Calculated properties

We ran r²SCAN+rVV10 on the (101) face of Sb2S3 (diantimony trisulfide) in P21/m (S termination above Sb, from the bulk band edges) and found that its ionisation energy is 5.21 eV.